First-principles data

Compound & Space group & System & Theory & Remark & Result & measured \\
\hline
(20$\bar{1}$)-oriented InSb$_{2}$S$_{4}$F surface & C2/m & top layer S, then Sb & r²SCAN+rVV10 & - & outer atoms move out from slab middle (S) -0.01 Å & - \\
C5H4N2O5Pb & P21/c & (001) surface, ending in H (out of CHON) over CON (out of CHON), C3O, CO2N, H, PbH2O, PbH2O, H, CO2N, C3O, CHON, CHON and C3O & r²SCAN+rVV10 & - & surface energy 0.3 J/m2 & - \\
Mg$_{5}$Ni$_{3}$O$_{8}$ & R$\bar{3}$m & - & r²SCAN+U & - & formation energy -2.4 eV/atom & - \\
m-ZrO$_{2}$ & - & chlorine-vacancy pair (Cl$_{\mathrm{O}}$–V$_{\mathrm{O}}$) & HSE06 hybrid DFT & - & net spin moment (charge +3) 0 μB; net spin moment (charge +2) 1 μB; net spin moment (charge +1) 0 μB; net spin moment (charge 0) 1 μB; net spin moment (charge -1) 0 μB; net spin moment (charge -2) 1 μB & - \\
CoSbS & P213 & (110) surface, ending in half a plane of S over Co & r2SCAN meta-GGA & - & tensile surface stress averaged over directions 0.8 N/m & - \\
V2O5 & C2/m & (001) surface, ending in O over V, from the bulk band edges & r2SCAN meta-GGA & - & electron affinity 6.8 eV & V2O5 (Pmmn): electron affinity 6.46 eV \\
Pt2Mo-type MoNi2 & Immm & (001) surface, ending in Ni over Mo & r2SCAN meta-GGA & - & surface energy 2.9 J/m2 & - \\
alpha-Al$_{2}$O$_{3}$ & R$\bar{3}$c & carbon-vacancy pair (C$_{\mathrm{Al}}$–V$_{\mathrm{O}}$) & PBE0 & C_Al–v_O(+3) may not be converged; C_Al–v_O can rearrange into a lower defect & binding energy (positive if they attract) (C_Al(+1) + v_O(+2) → C_Al–v_O(+3)) 0.60 eV & - \\
VAu$_{4}$ & I4/m & neutral gold vacancy, at the Au-rich extreme & r2SCAN meta-GGA & - & formation energy 0.9 eV & - \\
dolomite-type MgSn(BO$_{3}$)$_{2}$ & - & antisite magnesium on the tin sublattice & r²SCAN with HSE06 band edges & further charges may be stable & unpaired electrons (charge -1) 1; unpaired electrons (charge -2) 0.00 & - \\
(111)-oriented A15 V$_{3}$Ge surface & Pm$\bar{3}$n & top layer Ge, then 3 V and, on the other side, top layer 3 V, then Ge & r2SCAN meta-GGA & - & mean surface energy 2.50 J/m²; mean tensile surface stress averaged over directions 1.9 N/m & - \\
Ag$_{1.125}$Cu$_{1.875}$PS$_{4}$ & Pmn2$_{1}$ & randomly substituted solid solution & r2SCAN meta-GGA & - & volume 19 Å³/atom & - \\